First-principles data

Formula & Symmetry & System & Method & Remark & Electron effective mass m* [m₀] & measured \\
\hline
Al$_{2}$BGaN$_{4}$ & Pm & - & r²SCAN & - & 0.34 & - \\
ordered Ba$_{0.5}$Ca$_{0.5}$TiO$_3$ & P4/mmm & shear strain of +1.8% between the [110] and [001] directions & r²SCAN+D3(BJ)-ATM & - & 0.62 & - \\
AlB3N3P & Cm & - & GGA-PBEsol & - & 0.73 & - \\
GaO$_{4}$P & I$\bar{4}$ & - & GGA-PBE & - & 0.57 & - \\
GaLiO$_{2}$ & P4/mmm & - & PBEsol+D3(BJ) & - & 0.16 & - \\
ordered W$_{0.5}$Mo$_{0.5}$Se$_{2}$ & P$\bar{6}$m2 & - & PBE+rVV10L & - & 0.54 & - \\
cubic AlP & - & (111) in-plane biaxial strain of -0.8% & WC & - & 0.32 & - \\
O$_{2}$Zr & Pca2$_{1}$ & +1% (001) biaxial strain, out-of-plane dimension fixed & DFT-LDA & doubtful & 1.87 & - \\
Tl2BiAsSnS6 & P3 & on the lattice of K2BiAsSnS6 & r²SCAN & - & 0.42 & - \\
Ag$_{2}$O$_{3}$Te & C2/m & - & GGA-PBE & - & 0.84 & - \\
LuO$_{7}$ScSi$_{2}$ & C2 & - & GGA-PBE & - & 2.28 & - \\
monoclinic LiYO2 & P21/c & +2.4% biaxial strain in the (001) plane & GLLB-SC & - & 0.53 & - \\
Al$_{5}$N$_{7}$Y$_{2}$ & R$\bar{3}$m & constrained to the Y$_{2}$Sc$_{5}$N$_{7}$ lattice & GGA-PBEsol & - & 0.44 & - \\
ORbSeY & Pmm2 & - & GGA-PBEsol & - & 0.38 & - \\
Li$_{16}$N$_{8}$Nb$_{2}$O & R$\bar{3}$ & +1.6% (0001) biaxial strain, out-of-plane dimension fixed & GGA-PBE & - & 1.05 & - \\
GeSi$_{11}$ & Pmm2 & - & GGA-PBEsol & doubtful & 0.26 & - \\
Ca4SbBiO & I4mm & - & GGA-PBE & - & 0.23 & - \\
Mo$_{2}$SeTe$_{7}$W$_{2}$ & P3m1 & (0001) in-plane biaxial strain of -1% & rev-vdW-DF2 & - & 0.54 & - \\
AlGaO$_{3}$ & R$\bar{3}$ & - & DFT-LDA & - & 0.33 & - \\
Cl$_{6}$CsRbSbTl & F$\bar{4}$3m & - & GGA-PBEsol & - & 0.22 & - \\
Ba$_{2}$O$_{6}$PbZr & I4/m & - & LDA (VWN) & - & 0.37 & - \\
Sc2Se3 & R-3m & - & GGA-PBEsol & - & 0.52 & - \\
ordered W$_{0.75}$Mo$_{0.25}$O$_{3}$ & I4mm & - & GGA-PBEsol & doubtful & 0.23 & - \\
AsCl3 & P212121 & - & rev-vdW-DF2 & - & 1.02 & - \\
Cl$_{6}$CsRbZr & F$\bar{4}$3m & +1.6% axial strain along [110] at fixed cross-section & GGA-PBE & doubtful & 2.55 & - \\
TaNb2VO10 & Pm & at 6 GPa & DFT-LDA & - & 1.11 & - \\
O$_{6}$SnSr$_{2}$Ti & I4/m & 6 GPa & mBJ & - & 0.74 & - \\
rutile (O$_{2}$Ti) & - & (001) in-plane biaxial strain of -1.5% & r²SCAN & doubtful & 0.88 & unstrained O2Ti (anatase, I41/amd): electron mass 1 m_e (smallest effective mass, slightly oxygen-deficient) \\
La$_{3}$O$_{6}$Y & Pm & (001) in-plane biaxial strain of -1.5% & r²SCAN & - & 1.23 & - \\
Sn5ZnO6 & Pmm2 & - & PBE+D3(BJ) & - & 0.48 & - \\
P$_{2}$S$_{6}$Zr & Fdd2 & - & GGA-PBE & - & 1.65 & - \\
Hf$_{2}$N$_{2}$O & C2/c & - & GGA-PBEsol & - & 0.69 & - \\